DFT results

EAM (force field) run on Cu5Ag3 in No. 38 finished: lowest optical phonon at the zone centre (negative if imaginary) = 49.62 cm⁻¹